Simulation summary

amorphous Ru50Ti50 with one Ti atom replaced by Ag (unweighted average over sites) was studied in PBEsol on r2SCAN geometries (remark: not checked against measurements; a learned potential made the glass; only 1 site gave a value; sites were chosen for an easy hop of the host's atom), where its dopant–vacancy pair binding energy, adjacent Ti vacancy, positive if attractive equals 0.11 eV and its ΔE‡ for the hop into a neighboring Ti vacancy equals 0.72 eV.
Within r²SCAN, amorphous TiN with one Ti atom replaced by Rh (unweighted average over sites) (remark: not checked against measurements; a learned potential made the glass; only 2 sites gave a value; sites were chosen for an easy hop of the host's atom) is found to have a dopant–vacancy pair binding energy, adjacent Ti vacancy, positive if attractive of -0.36 eV and a ΔQ relative to Ti self-diffusion (ΔEm − Eb, vacancy mechanism, Eb > 0 for attraction) of -0.56 eV.